Simulation summary

r²SCAN+rVV10 run on lone yttrium (Y) atom on free-standing monolayer h-BN with a six-atom vacancy cluster forming one ring, at its adsorption site finished: Y Bader charge = 2.04 e, m_Hirshfeld(Y) = 0.26 Bohr magnetons, net spin moment = 1 Bohr magnetons, distance of closest approach between Y and N atoms = 2.65 angstrom, distance of closest approach between Y and B atoms = 2.94 angstrom
DFT-r2SCAN run on an extra Y atom in amorphous W2N, relaxed from the largest voids, mean over sites (remark: a learned potential made the glass) finished: Bader partial charge of yttrium at the transition state of the lowest-activation-energy hop = 1.84 e, Bader atomic volume of Y at the saddle point of the lowest-barrier jump = 13.3 Å^3, on-site magnetic moment of yttrium at the saddle point of the lowest-activation-energy hop = 0.0 Bohr magnetons, d_min(Y–X), X = any atom, at the lowest-energy-barrier saddle point = 2.23 angstrom
r²SCAN+rVV10 run on one Y atom on free-standing monolayer 1H-MoS2 with a 21.8° tilt boundary of pentagons and heptagons, with S-S bonds, where it lands finished: Y Bader charge = 1.87 e, m_Hirshfeld(Y) = 0.00 Bohr magnetons, net spin moment = 1 Bohr magnetons, distance of closest approach between Y and S atoms = 2.51 angstrom, distance of closest approach between Y and Mo atoms = 3.24 angstrom
DFT-r2SCAN run on an extra Y atom in organosilicate glass (SiCOH) with two methyl groups to three Si, charge +1, mean over cells' lowest sites (remark: the glass is a bond-switching model) finished: Y Bader charge = 2.24 e, net spin moment = 0 Bohr magnetons